DFT results

Within r2SCAN+rVV10, Pm-3n V3Si(100) on R-3m MgCN2(01-12) (remark: this method failed a lab check: work of separation) is found to have a W_sep of 1.01 J m-2.